Formula & Symmetry & System & Method & Theoretical VBM–CBM gap [eV] \\
\hline
Mg3Ru2In5 & C2/m & no spin & r²SCAN & 0.00 \\
TlMg$_{2}$OsO$_{6}$ & R3 & - & HSE & 1.95 \\